Within DFT (r2SCAN), AlZnBS4 in I-4 is found to have a net magnetic moment of 0.00 μB per atom.

Ni4Cu3NaO12 in Im-3 was studied in DFT (r2SCAN), where its net magnetic moment equals 0.10 μB per atom.